Formula; Functional; r_min(O–H) [angstrom]; Longest O–H bond distance [angstrom]; r_min(C–O) [angstrom]; Longest C–O bond distance [angstrom]; Nearest-neighbour C–C distance [angstrom]; Largest C-C bond distance [angstrom]
gaseous CF2C(OH)CHC(CF3)OH; PBE0-D3(BJ); 0.96; 0.97; 1.340; 1.37; 1.330; 1.51